DFT results

r²SCAN, from the optical spectrum run on hexagonal Ti2Zr3Si3 in P63/mcm, no. 193, wavelength: 633, thickness: 10 finished: plasma energy of the free electrons = 2.27 eV